Relaxed structures from a DFT study of these cases:
- an O vacancy with added H near the interface of amorphous Al2O3 on amorphous SiO2
- an O vacancy near the interface of amorphous Al2O3 on amorphous SiO2

They can include metastable forms and reference structures, such as a clean host or a free molecule. Learned potentials proposed many of the starting structures, and made any amorphous part.

A periodic cell (Al52HO147Si35, charge +3), relaxed in r2SCAN:
235
Lattice="11 0 0 0 11 0 0 0 24.3453" pbc="T T T"
Al 5.285 1.011 0.133
Al 2.512 3.031 0.169
Al 6.237 3.864 0.226
O 4.304 8.747 0.159
Si 9.01 5.234 0.328
O 1.075 2.044 0.388
O 4.047 2.182 0.486
O 3.336 6.122 0.494
O 2.637 10.455 0.622
Al 1.109 0.315 0.806
H 6.274 6.775 0.816
Al 10.552 2.883 0.874
O 7.746 4.422 1.022
O 8.195 8.407 1.014
Al 9.943 7.825 1.137
O 9.334 1.729 1.152
O 9.575 6.127 1.607
O 2.046 8.106 1.578
Al 4.218 9.776 1.725
O 5.227 0.261 1.752
O 2.665 3.666 1.863
O 5.58 3.876 1.873
Al 2.548 6.445 2.004
Al 4.193 2.913 2.192
O 10.952 3.611 2.449
O 5.731 8.605 2.543
O 10.633 8.575 2.516
O 0.791 10.933 2.532
Al 8.544 1.312 2.586
Al 7.469 9.139 2.554
Al 1.387 9.221 2.843
O 7.549 10.866 2.753
Al 7.1 4.168 2.88
Al 10.343 5.229 2.939
O 1.233 5.637 2.897
O 7.154 2.307 3.188
O 3.192 9.848 3.176
Al 5.972 0.908 3.312
Al 1.565 3.812 3.262
O 3.659 6.705 3.464
O 8.705 4.53 3.618
Al 5.382 7.194 3.57
O 4.444 2.038 3.696
O 6.22 5.571 3.849
O 8.381 8.32 3.822
Al 0.402 0.915 3.935
O 9.686 1.389 3.926
O 1.654 2.138 4.026
Al 10.245 8.029 4.22
O 10.17 6.29 4.328
O 2.839 4.229 4.526
O 1.015 8.538 4.465
Al 3.837 10.333 4.724
O 5.54 10.818 4.685
Al 3.179 2.41 5.034
Al 3.024 5.904 4.973
O 5.98 7.774 5.239
Al 9.085 5.193 5.318
Al 9.384 2.389 5.354
O 10.761 3.465 5.373
O 0.278 10.897 5.429
Al 7.862 8.235 5.515
O 2.998 0.586 5.638
O 3.473 8.839 5.606
Al 6.219 5.825 5.657
O 8.001 10.034 5.884
O 8.26 3.614 5.966
O 7.883 6.437 5.995
Al 1.793 8.373 5.999
O 4.431 6.147 6.117
O 9.804 8.362 6.053
Al 6.484 10.86 6.239
O 1.938 6.638 6.262
Al 9.689 10.423 6.351
Al 1.586 0.175 6.6
O 9.486 1.24 6.66
O 3.467 3.025 6.717
O 10.182 5.503 6.724
Al 4.675 8.159 6.675
O 6.506 1.47 6.777
O 5.968 4.433 6.793
Al 10.916 3.962 7.03
Al 7.041 3.052 7.109
O 5.818 9.475 7.12
Al 4.306 4.535 7.398
O 1.611 9.546 7.361
Al 9.784 6.957 7.604
O 1.208 1.487 7.679
O 1.475 4.252 7.697
Al 1.789 5.945 8.001
O 10.041 10.484 8.115
Al 10.452 1.307 8.299
Al 2.436 2.806 8.257
O 10.048 3.1 8.333
O 3.937 8.636 8.359
O 3.502 5.804 8.45
O 0.383 6.989 8.488
O 8.716 8.108 8.481
O 8.682 5.684 8.751
O 7.293 3.329 8.893
Al 5.63 9.419 8.899
O 4.242 3.541 8.985
Al 2.425 9.347 8.972
Al 8.878 9.703 9.162
Al 8.923 4.032 9.335
O 7.235 10.279 9.255
Al 7.736 6.987 9.419
O 6.149 7.783 9.58
O 4.979 10.949 9.618
Al 5.802 3.594 9.848
O 1.855 2.712 9.934
O 2.387 10.828 9.928
O 10.79 1 10.136
Al 3.668 5.278 10.228
O 1.654 5.448 10.153
Al 0.614 6.906 10.273
O 1.884 8.186 10.281
Al 6.585 0.543 10.425
O 5.556 5.214 10.449
Al 1.537 1.204 10.805
O 8.226 1.168 10.765
O 9.448 9.843 10.785
O 9.758 4.121 10.876
Si 9.591 0.4 11.147
O 5.858 2.318 11.062
O 7.737 6.729 11.146
Al 3.974 10.785 11.07
O 3.962 6.83 11.156
Al 5.818 6.894 11.228
O 10.261 7.268 11.217
Al 1.396 3.925 11.261
Si 2.892 7.96 11.62
O 3.22 4.124 11.671
O 3.65 9.296 11.882
O 5.752 10.87 11.882
O 3.016 0.937 12.038
O 7.539 3.918 12.143
O 0.86 2.333 12.183
Si 9.001 7.053 12.176
Si 9.112 4.249 12.367
Si 6.382 2.903 12.552
O 0.825 4.96 12.587
O 10.066 0.608 12.671
O 1.921 7.352 12.737
O 5.993 7.724 12.778
O 9.182 5.707 13.042
O 8.544 8.234 13.165
Si 10.701 1.966 13.307
O 5.25 3.814 13.269
Si 3.644 3.987 13.264
Si 6.039 0.211 13.448
O 9.662 3.17 13.401
O 6.832 1.64 13.451
Si 1.594 5.974 13.564
Si 3.178 1.072 13.68
Si 7.044 8.396 13.803
O 3.041 2.658 13.979
O 3.02 5.284 14.017
O 4.606 0.483 14.131
O 6.833 9.992 14.092
O 2.085 0.188 14.46
O 0.076 1.683 14.839
O 0.646 6.418 14.767
O 6.995 7.706 15.261
Si 1.022 0.626 15.607
Si 10.997 6.523 16.224
O 0.23 10.375 16.21
O 9.808 5.443 16.447
O 10.368 7.993 16.5
O 1.782 1.349 16.814
Si 6.868 7.854 16.857
O 1.172 6.26 17.287
O 5.406 7.299 17.277
Si 10.699 9.341 17.326
O 7.12 9.432 17.276
O 7.815 6.751 17.567
O 8.223 1.199 17.667
O 1.603 3.724 17.805
Si 8.847 5.527 17.755
O 8.184 4.037 17.94
O 3.183 8.226 17.959
O 9.438 9.945 18.122
Si 7.969 10.597 18.094
Si 1.801 2.179 18.176
Si 1.866 5.231 18.301
O 3.446 5.615 18.287
Si 4.236 7.038 18.329
O 0.738 9.008 18.513
Si 8.033 2.56 18.609
O 3.232 1.974 18.908
O 9.757 6.054 18.997
Si 2.237 8.949 19.047
O 0.69 1.591 19.239
O 6.54 2.309 19.227
O 2.754 10.433 19.305
O 7.206 10.753 19.527
O 1.154 5.352 19.765
O 9.062 2.568 19.894
O 4.759 7.19 19.87
Si 3.313 0.772 19.988
Si 6.34 0.983 20.15
Si 10.697 5.851 20.299
O 4.825 0.543 20.388
O 2.389 8.043 20.392
Si 0.742 1.382 20.863
Si 3.778 7.571 21.108
O 2.315 1.134 21.241
O 9.812 4.83 21.183
Si 9.631 3.256 21.256
O 10.963 7.069 21.299
O 10.824 0.195 21.457
O 6.811 1.352 21.623
O 0.117 2.688 21.577
O 4.381 8.876 21.865
O 3.625 6.399 22.192
O 9.863 9.058 22.401
O 8.615 2.954 22.498
Si 0.071 7.975 22.613
Si 10.082 10.606 22.783
Si 7.752 1.643 22.852
O 1.581 8.537 22.872
O 8.667 0.35 23.104
O 6.593 8.365 23.21
Si 5.212 9.212 23.182
O 2.7 4.159 23.265
Si 3.751 5.374 23.447
O 5.45 10.768 23.352
O 5.28 4.81 23.53
O 8.273 6.316 23.697
O 6.676 2.123 24.078
O 10.756 7.331 24.061
O 10.949 10.583 24.135
O 10.164 4.256 24.221
Si 7.27 7.439 24.317
Al 2.473 8.785 24.312

A periodic cell (Al52HO147Si35, charge +4, net moment 1 μB), relaxed in r2SCAN:
235
Lattice="11 0 0 0 11 0 0 0 24.3453" pbc="T T T"
Al 5.272 1.094 0.063
Al 2.453 3.028 0.125
Al 6.132 3.994 0.217
O 2.99 6.453 0.172
O 4.351 8.795 0.207
O 1.027 2.019 0.347
Si 8.949 5.35 0.299
O 4.01 2.226 0.468
O 2.497 10.367 0.486
Al 0.998 0.267 0.728
Al 10.487 2.893 0.815
O 7.644 4.582 0.944
O 8.49 8.565 0.931
O 9.295 1.709 1.083
H 5.85 6.772 1.28
Al 10.108 7.768 1.276
Al 3.922 10.047 1.518
O 9.504 6.149 1.646
O 1.986 8.104 1.625
O 5.191 0.278 1.656
O 2.649 3.788 1.762
O 5.538 3.976 1.898
Al 2.422 6.392 1.893
Al 4.151 2.981 2.178
O 10.915 3.566 2.398
Al 8.546 1.279 2.541
O 0.747 10.918 2.474
O 6.019 8.294 2.577
O 10.667 8.584 2.633
Al 7.62 9.074 2.563
O 7.542 10.824 2.67
O 1.161 5.611 2.821
Al 7.127 4.136 2.895
Al 10.314 5.186 2.917
Al 1.39 9.243 2.875
Al 5.406 6.742 3.03
O 7.137 2.287 3.064
O 3.199 9.9 3.115
Al 5.967 0.892 3.215
Al 1.517 3.756 3.179
O 3.67 6.506 3.228
O 4.436 2.026 3.62
O 8.738 4.471 3.604
Al 0.381 0.899 3.9
O 9.654 1.365 3.918
O 1.678 2.068 3.89
O 6.308 5.521 3.914
O 8.464 8.357 3.928
O 10.221 6.262 4.31
Al 10.302 8.009 4.323
O 2.768 4.144 4.419
O 1.086 8.579 4.506
O 5.6 10.821 4.607
Al 3.897 10.351 4.662
Al 3.058 5.804 4.824
Al 3.173 2.392 4.983
Al 9.149 5.183 5.307
Al 9.427 2.346 5.386
O 10.868 3.345 5.388
O 0.292 10.912 5.425
O 3.02 0.58 5.578
Al 7.922 8.224 5.639
O 3.613 8.855 5.58
Al 6.248 5.928 5.759
O 4.418 5.775 5.891
O 8.019 6.397 5.946
O 6.119 7.764 5.929
O 8.388 3.643 5.995
Al 1.945 8.382 5.976
O 8.034 10.039 5.976
O 2.006 6.631 6.106
O 9.87 8.345 6.125
Al 6.568 0.024 6.159
Al 9.734 10.42 6.406
O 6.597 1.668 6.533
Al 1.626 0.178 6.575
O 9.52 1.224 6.716
O 3.525 3.013 6.68
O 10.307 5.479 6.7
Al 4.808 8.541 6.82
Al 10.982 3.914 7.027
O 6.122 4.593 7.01
Al 7.138 3.16 7.128
O 5.714 9.975 7.229
Al 4.362 4.559 7.308
O 1.728 9.545 7.346
Al 9.826 6.923 7.588
O 1.28 1.482 7.683
O 1.532 4.252 7.719
Al 1.832 5.968 7.768
Al 2.527 2.81 8.245
O 10.146 10.475 8.161
Al 10.527 1.305 8.327
O 10.128 3.096 8.363
O 3.478 5.856 8.408
O 0.481 6.955 8.446
O 8.795 8.122 8.5
O 4.046 8.747 8.451
O 8.741 5.693 8.727
O 7.383 3.285 8.931
O 4.281 3.619 8.983
Al 2.497 9.396 8.996
Al 5.738 9.608 8.982
Al 8.964 9.712 9.212
Al 8.995 4.042 9.342
O 7.351 10.372 9.343
Al 7.772 7.003 9.392
O 6.232 7.899 9.59
O 5.085 0.124 9.697
Al 5.872 3.634 9.833
O 1.953 2.7 9.938
O 2.472 10.862 9.956
O 10.87 1.025 10.176
Al 3.77 5.297 10.177
Al 0.668 6.939 10.219
O 1.699 5.457 10.319
O 1.946 8.203 10.283
O 5.65 5.278 10.394
Al 6.686 0.652 10.514
Al 1.611 1.204 10.83
O 9.527 9.892 10.838
O 8.319 1.251 10.88
O 9.8 4.16 10.886
O 5.935 2.411 11.114
O 7.803 6.764 11.128
Al 4.071 10.858 11.115
Si 9.671 0.448 11.202
O 4.024 6.831 11.152
Al 5.887 6.963 11.209
O 10.328 7.327 11.169
Al 1.53 3.87 11.265
Si 2.985 7.995 11.598
O 3.32 4.129 11.69
O 3.792 9.308 11.809
O 5.831 10.945 11.947
O 3.051 0.932 12.107
Si 9.073 7.113 12.142
O 0.949 2.4 12.214
O 7.603 3.996 12.232
Si 9.174 4.314 12.377
O 0.939 5.128 12.461
Si 6.449 2.973 12.613
O 10.18 0.659 12.716
O 2.053 7.469 12.801
O 6.074 7.777 12.771
O 9.3 5.781 13.02
O 8.611 8.287 13.142
Si 10.785 2.028 13.343
O 5.323 3.889 13.332
Si 3.722 4.015 13.289
O 9.796 3.275 13.417
Si 6.113 0.265 13.515
O 6.885 1.708 13.519
Si 1.704 6.096 13.584
Si 3.239 1.096 13.749
Si 7.123 8.44 13.814
O 3.115 2.693 14.008
O 3.058 5.309 14.027
O 6.912 10.032 14.133
O 4.669 0.509 14.192
O 2.147 0.236 14.552
O 0.631 6.391 14.712
O 0.148 1.757 14.874
O 7.08 7.718 15.255
Si 1.055 0.684 15.668
Si 10.986 6.513 16.192
O 0.233 10.44 16.245
O 9.773 5.47 16.429
O 10.431 8.007 16.47
O 1.782 1.444 16.873
Si 6.861 7.828 16.85
O 1.177 6.16 17.199
O 5.394 7.214 17.172
O 7.056 9.405 17.308
Si 10.697 9.36 17.319
O 8.188 1.163 17.64
O 7.813 6.754 17.604
Si 8.818 5.501 17.746
O 3.111 8.079 17.842
O 8.146 4.009 17.876
O 1.36 3.705 18.089
O 9.404 9.906 18.11
Si 7.934 10.567 18.092
O 3.445 5.504 18.215
Si 4.216 6.947 18.217
Si 1.656 2.143 18.302
Si 1.845 5.228 18.316
O 0.736 9.029 18.512
Si 7.986 2.537 18.554
Si 2.281 8.946 18.912
O 2.901 10.424 18.943
O 9.714 5.933 19.045
O 3.051 2.018 19.115
O 0.542 1.327 19.223
O 6.484 2.294 19.161
O 7.189 10.763 19.544
O 9.024 2.568 19.841
O 1.24 5.649 19.774
O 4.749 7.177 19.751
Si 3.246 0.639 19.935
Si 6.271 0.989 20.109
Si 10.724 5.842 20.294
O 4.765 0.512 20.373
O 2.461 8.238 20.363
Si 0.581 0.962 20.816
Si 3.797 7.576 20.996
O 2.143 0.638 21.168
Si 9.684 3.126 21.211
O 10.159 4.643 21.203
O 10.737 7.107 21.338
O 10.607 10.751 21.389
O 6.705 1.445 21.58
O 10.988 2.24 21.618
O 4.509 8.701 21.929
O 3.488 6.32 21.956
O 8.61 2.971 22.44
Si 0.077 7.839 22.701
Si 7.665 1.729 22.79
O 9.438 8.848 22.777
Si 9.859 10.538 22.812
O 1.5 8.532 22.868
O 8.49 0.351 23.055
O 2.574 4.183 23.238
Si 5.251 9.254 23.218
Si 3.568 5.442 23.302
O 6.75 8.62 23.27
O 5.319 10.837 23.285
O 5.088 4.964 23.626
O 8.333 6.497 23.626
Si 8.174 8.111 23.704
O 6.611 2.249 24.02
O 10.797 10.536 24.087
O 10.068 4.312 24.226
O 10.817 7.22 24.152
Al 2.522 8.444 24.287

A periodic cell (Al52HO147Si35, charge +2, net moment 1 μB), relaxed in r2SCAN:
235
Lattice="11 0 0 0 11 0 0 0 24.3453" pbc="T T T"
Al 5.258 1.081 0.084
Al 2.445 3.03 0.146
Al 6.115 3.986 0.223
O 2.984 6.449 0.186
O 4.359 8.78 0.212
Si 8.943 5.337 0.292
O 1.026 2.007 0.35
O 4.005 2.224 0.476
O 2.517 10.358 0.494
Al 1.016 0.254 0.745
Al 10.478 2.881 0.819
O 7.632 4.574 0.908
O 8.481 8.555 0.947
O 9.269 1.705 1.067
H 5.808 6.783 1.329
Al 10.092 7.748 1.32
Al 3.928 10.016 1.55
O 9.486 6.128 1.641
O 1.994 8.103 1.643
O 5.181 0.262 1.667
O 2.645 3.789 1.77
O 5.533 3.97 1.899
Al 2.412 6.383 1.922
Al 4.143 2.989 2.199
O 10.908 3.544 2.388
Al 8.536 1.28 2.542
O 0.754 10.893 2.477
O 5.977 8.307 2.594
Al 7.593 9.069 2.593
O 10.67 8.573 2.66
O 7.534 10.82 2.667
O 1.133 5.596 2.79
Al 7.122 4.134 2.917
Al 10.286 5.161 2.928
Al 1.391 9.218 2.919
O 7.119 2.276 3.055
Al 5.371 6.76 3.098
O 3.199 9.876 3.14
Al 5.952 0.888 3.234
Al 1.493 3.75 3.194
O 3.637 6.503 3.265
O 4.438 2.025 3.625
O 8.731 4.433 3.589
Al 0.385 0.891 3.899
O 9.661 1.365 3.899
O 1.691 2.047 3.86
O 6.309 5.521 3.899
O 8.447 8.338 3.926
O 10.222 6.245 4.3
Al 10.305 7.974 4.349
O 2.739 4.138 4.424
O 1.105 8.521 4.535
O 5.59 10.802 4.609
Al 3.895 10.31 4.698
Al 3.018 5.788 4.895
Al 3.165 2.377 4.985
O 10.873 3.375 5.348
Al 9.166 5.172 5.313
Al 9.442 2.369 5.367
O 0.297 10.89 5.404
O 3.009 0.557 5.569
O 3.602 8.818 5.609
Al 7.926 8.209 5.653
O 4.447 5.724 5.842
Al 6.261 5.906 5.76
O 8.014 6.385 5.919
O 6.11 7.744 5.936
O 8.375 3.634 5.973
Al 1.932 8.327 6.038
O 8.025 10.034 5.964
O 9.86 8.355 6.113
Al 6.561 0.009 6.172
O 2.026 6.594 6.222
Al 9.726 10.419 6.393
O 6.589 1.653 6.526
Al 1.619 0.157 6.575
O 9.535 1.229 6.68
O 3.558 2.979 6.655
O 10.296 5.484 6.711
Al 4.796 8.501 6.857
Al 0.024 3.945 6.992
O 6.144 4.578 7.004
Al 7.149 3.14 7.12
O 5.7 9.95 7.222
Al 4.385 4.538 7.291
O 1.718 9.54 7.359
Al 9.841 6.895 7.637
O 1.291 1.474 7.664
O 1.589 4.232 7.658
Al 1.883 5.924 7.997
O 10.14 10.483 8.137
Al 2.555 2.802 8.24
Al 10.536 1.316 8.31
O 10.147 3.114 8.32
O 3.624 5.859 8.357
O 0.466 6.984 8.47
O 8.781 8.123 8.482
O 4.033 8.758 8.472
O 8.722 5.697 8.731
O 7.397 3.272 8.921
O 4.302 3.571 8.947
Al 2.483 9.41 9.015
Al 5.745 9.611 8.985
Al 8.967 9.713 9.203
Al 9.009 4.043 9.318
O 7.356 10.397 9.301
Al 7.77 7.01 9.404
O 6.239 7.914 9.596
O 5.085 0.115 9.699
Al 5.875 3.636 9.816
O 1.946 2.737 9.919
O 2.467 10.89 9.954
O 10.861 1.043 10.145
Al 3.777 5.336 10.149
O 1.779 5.482 10.076
Al 0.697 6.92 10.254
O 1.944 8.223 10.288
O 5.656 5.28 10.384
Al 6.7 0.651 10.503
Al 1.603 1.252 10.816
O 9.562 9.874 10.806
O 8.324 1.235 10.905
O 9.82 4.166 10.859
O 5.936 2.404 11.092
O 7.804 6.766 11.133
O 4.039 6.867 11.131
Al 4.062 10.856 11.113
Si 9.682 0.422 11.18
Al 1.514 3.976 11.231
Al 5.895 6.974 11.227
O 10.334 7.285 11.181
Si 2.975 7.998 11.613
O 3.323 4.177 11.652
O 3.746 9.332 11.848
O 5.838 10.938 11.936
O 3.076 0.962 12.095
Si 9.076 7.094 12.149
O 0.958 2.4 12.176
O 7.613 3.993 12.182
Si 9.194 4.301 12.355
O 0.909 5.025 12.52
Si 6.455 2.982 12.581
O 10.229 0.625 12.688
O 2.017 7.417 12.756
O 6.049 7.779 12.789
O 9.275 5.758 13.031
O 8.617 8.271 13.149
Si 10.8 2.022 13.292
O 5.324 3.901 13.291
Si 3.715 4.05 13.254
O 9.742 3.208 13.378
Si 6.124 0.269 13.498
O 6.88 1.72 13.504
Si 1.641 6.018 13.53
Si 3.262 1.122 13.728
Si 7.118 8.434 13.795
O 3.135 2.715 13.99
O 3.059 5.326 14.015
O 6.924 10.037 14.124
O 4.684 0.52 14.187
O 2.18 0.26 14.555
O 0.66 6.437 14.729
O 0.157 1.765 14.838
O 7.091 7.737 15.261
Si 1.065 0.707 15.639
Si 10.996 6.544 16.176
O 0.253 10.461 16.241
O 9.781 5.496 16.44
O 10.42 8.031 16.482
Si 6.864 7.842 16.844
O 1.766 1.474 16.866
O 1.153 6.201 17.238
O 5.399 7.222 17.184
O 7.05 9.422 17.317
Si 10.702 9.386 17.311
O 8.174 1.191 17.637
O 7.818 6.784 17.625
Si 8.826 5.536 17.747
O 8.15 4.038 17.887
O 3.115 8.101 17.852
O 1.347 3.727 18.1
O 9.412 9.952 18.101
Si 7.933 10.586 18.08
O 3.434 5.52 18.219
Si 4.214 6.963 18.213
Si 1.645 2.165 18.292
Si 1.832 5.253 18.322
O 0.734 9.062 18.518
Si 7.984 2.563 18.552
Si 2.278 8.961 18.912
O 2.904 10.44 18.947
O 3.041 2.037 19.107
O 9.711 5.949 19.067
O 0.538 1.345 19.224
O 6.484 2.323 19.171
O 7.19 10.788 19.538
O 9.021 2.579 19.843
O 1.241 5.653 19.797
O 4.736 7.176 19.76
Si 3.241 0.66 19.928
Si 6.272 1.009 20.108
Si 10.723 5.849 20.31
O 4.762 0.545 20.368
O 2.457 8.259 20.371
Si 0.577 0.973 20.814
Si 3.786 7.581 21.002
O 2.141 0.659 21.165
Si 9.675 3.131 21.218
O 10.151 4.647 21.214
O 10.739 7.104 21.369
O 10.609 10.757 21.387
O 6.706 1.446 21.584
O 10.978 2.244 21.622
O 4.518 8.697 21.934
O 3.472 6.327 21.969
O 8.598 2.971 22.442
Si 0.078 7.843 22.729
Si 7.658 1.726 22.802
O 9.445 8.855 22.79
Si 9.867 10.544 22.816
O 1.508 8.525 22.884
O 8.492 0.349 23.049
O 2.561 4.18 23.249
Si 5.255 9.248 23.229
Si 3.555 5.442 23.314
O 6.758 8.62 23.274
O 5.324 10.832 23.292
O 5.075 4.953 23.617
O 8.348 6.499 23.615
Si 8.181 8.109 23.721
O 6.596 2.237 24.022
O 10.815 10.55 24.079
O 10.067 4.301 24.217
O 10.816 7.241 24.184
Al 2.525 8.434 24.309

A periodic cell (Al52HO147Si35, charge -1), relaxed in r2SCAN:
235
Lattice="11 0 0 0 11 0 0 0 24.3453" pbc="T T T"
Al 2.51 2.81 0.025
Si 7.105 7.417 0.029
Al 5.342 0.951 0.106
O 4.196 8.856 0.215
O 0.913 2.069 0.263
O 4.137 2.169 0.444
Si 8.783 5.289 0.36
O 2.359 10.766 0.403
Al 5.756 5.407 0.712
Al 0.767 0.366 0.785
Al 10.434 2.885 0.839
O 7.46 4.622 1.048
Al 1.475 6.612 1.091
Al 9.774 7.84 1.142
O 8.079 8.451 1.089
O 9.488 1.507 1.203
O 1.932 8.294 1.431
O 2.591 3.617 1.638
O 9.377 6.166 1.633
H 4.686 6.457 1.551
O 5.208 0.154 1.724
Al 4.372 9.605 1.884
Al 4.17 3.008 2.057
O 5.375 4.223 2.054
O 10.79 3.569 2.441
O 0.975 5.657 2.448
O 10.563 8.493 2.524
O 0.62 10.91 2.536
Al 8.476 1.303 2.561
O 5.681 8.56 2.662
Al 7.41 9.125 2.668
Al 1.323 9.244 2.821
O 7.49 10.865 2.824
Al 7.018 4.213 2.885
Al 10.197 5.221 2.89
O 7.054 2.343 3.014
Al 1.484 3.861 2.982
Al 5.051 6.868 3.064
O 3.135 9.901 3.126
Al 5.888 0.956 3.229
O 4.366 2.097 3.578
O 8.619 4.526 3.634
O 3.47 6.984 3.689
O 1.596 2.148 3.804
Al 0.296 0.987 3.905
O 6.209 5.762 3.904
O 9.547 1.409 3.98
O 8.325 8.366 3.964
O 10.21 6.261 4.311
Al 10.196 8.006 4.252
O 2.581 4.289 4.351
O 0.946 8.64 4.481
Al 3.773 10.454 4.664
O 5.487 10.913 4.657
Al 3.032 2.514 4.893
Al 2.951 5.907 4.903
Al 9.06 5.235 5.297
O 2.884 0.688 5.549
Al 9.373 2.366 5.455
O 10.865 3.23 5.515
O 0.19 10.985 5.458
Al 6.133 5.992 5.736
Al 7.838 8.25 5.687
O 3.491 9.021 5.665
O 4.333 5.731 5.933
Al 1.837 8.436 5.946
O 8.337 3.676 6.024
O 7.932 6.436 5.969
O 6.029 7.81 6.047
O 7.936 10.068 6.021
O 9.778 8.373 6.122
Al 6.476 0.077 6.186
O 1.936 6.719 6.247
Al 9.649 10.445 6.42
Al 1.538 0.237 6.577
O 6.511 1.71 6.604
O 3.417 3.073 6.632
O 10.217 5.505 6.706
O 9.385 1.236 6.791
Al 4.695 8.623 6.846
O 6.082 4.639 7.031
Al 7.084 3.209 7.143
Al 10.919 3.97 7.054
Al 4.315 4.567 7.306
O 5.621 10.041 7.273
O 1.623 9.598 7.358
Al 9.761 6.946 7.587
O 1.216 1.498 7.74
O 1.47 4.304 7.738
Al 1.803 6.006 7.908
Al 2.453 2.862 8.232
O 10.086 10.483 8.178
Al 10.447 1.333 8.337
O 10.071 3.134 8.402
O 3.5 5.867 8.423
O 0.379 6.992 8.495
O 8.717 8.139 8.52
O 3.963 8.791 8.5
O 8.656 5.713 8.761
O 4.235 3.569 8.949
O 7.317 3.31 8.967
Al 2.389 9.425 8.995
Al 5.68 9.62 9.004
Al 8.909 9.726 9.23
Al 8.927 4.072 9.361
Al 7.704 7.022 9.422
O 7.293 10.393 9.358
O 5.021 0.119 9.737
O 6.173 7.928 9.655
Al 5.782 3.644 9.838
O 1.882 2.774 9.945
O 2.391 10.881 9.982
O 10.789 1.055 10.185
Al 3.666 5.365 10.189
O 1.695 5.503 10.232
Al 0.622 6.926 10.258
O 1.865 8.241 10.31
O 5.558 5.279 10.441
Al 6.633 0.645 10.537
Al 1.542 1.273 10.799
O 9.502 9.882 10.843
O 9.729 4.184 10.916
O 8.253 1.235 10.958
O 5.879 2.405 11.123
Al 3.978 10.838 11.118
Si 9.619 0.428 11.219
O 7.743 6.759 11.16
O 3.969 6.898 11.168
O 10.283 7.282 11.231
Al 1.455 3.984 11.289
Al 5.827 6.971 11.261
Si 2.88 8.008 11.642
O 3.272 4.166 11.699
O 3.626 9.352 11.925
O 5.778 10.904 11.965
O 3.064 1.022 12.06
O 0.899 2.382 12.196
Si 9.012 7.092 12.176
O 7.544 3.989 12.274
Si 9.125 4.305 12.414
Si 6.394 2.953 12.618
O 10.154 0.633 12.735
O 0.863 4.947 12.658
O 1.941 7.385 12.787
O 5.993 7.731 12.857
O 9.209 5.767 13.081
O 8.55 8.28 13.166
Si 10.752 2.026 13.325
Si 3.66 4.028 13.293
O 9.689 3.207 13.426
O 5.262 3.848 13.353
Si 6.044 0.235 13.526
O 6.816 1.68 13.533
Si 1.614 5.989 13.595
Si 3.19 1.116 13.695
Si 7.064 8.402 13.854
O 3.051 2.698 14.021
O 3.057 5.327 14.055
O 4.599 0.51 14.198
O 6.822 10.001 14.178
O 2.064 0.197 14.394
O 0.693 6.396 14.839
O 0.147 1.781 14.867
O 7.118 7.709 15.319
Si 1.025 0.624 15.566
O 0.134 10.401 16.093
Si 0.035 6.477 16.292
O 9.832 5.421 16.547
O 10.437 7.961 16.537
O 1.872 1.229 16.78
Si 6.912 7.773 16.919
O 5.458 7.115 17.218
Si 10.718 9.368 17.27
O 1.174 6.143 17.372
O 7.088 9.354 17.395
O 8.207 1.131 17.647
O 7.88 6.718 17.684
O 1.582 3.569 17.817
O 3.161 8.03 17.756
Si 8.906 5.487 17.885
O 8.263 3.975 18.027
O 9.458 9.906 18.107
Si 7.98 10.538 18.142
Si 1.82 2.02 18.173
Si 4.237 6.907 18.23
Si 1.885 5.073 18.334
O 3.468 5.459 18.266
O 0.852 9.171 18.383
Si 8.074 2.471 18.636
Si 2.351 8.897 18.844
O 3.237 1.892 18.945
O 3.114 10.298 18.978
O 0.721 1.271 19.139
O 6.57 2.269 19.23
O 9.802 5.956 19.167
O 7.309 10.752 19.612
O 1.2 5.143 19.804
O 4.726 7.198 19.757
Si 3.414 0.582 19.89
O 9.11 2.345 19.9
Si 6.409 0.979 20.222
O 2.363 8.08 20.241
O 4.906 0.48 20.382
Si 10.77 5.591 20.433
Si 0.772 1.004 20.769
Si 3.681 7.466 20.988
O 2.329 0.663 21.104
O 9.886 4.503 21.229
Si 9.762 2.916 21.29
O 0.286 2.384 21.435
O 10.801 10.868 21.379
O 0.138 6.663 21.569
O 6.821 1.462 21.669
O 3.358 6.101 21.747
O 4.317 8.605 21.942
O 9.914 8.681 22.465
O 8.95 2.452 22.602
Si 0.211 7.744 22.747
Si 10.013 10.28 22.698
O 1.608 8.521 22.849
O 8.528 10.883 22.809
Si 7.812 1.331 22.924
O 2.628 3.836 23.006
Si 3.371 5.261 23.15
Si 5.109 9.218 23.19
O 5.143 10.796 23.19
O 6.556 8.516 23.305
O 4.903 5.06 23.616
O 8.356 6.503 23.695
O 10.744 10.405 24.118
O 2.574 6.133 24.246
O 6.956 1.569 24.253
O 9.893 4.259 24.27
O -0.001 7.199 24.328
Al 2.396 9.13 24.257
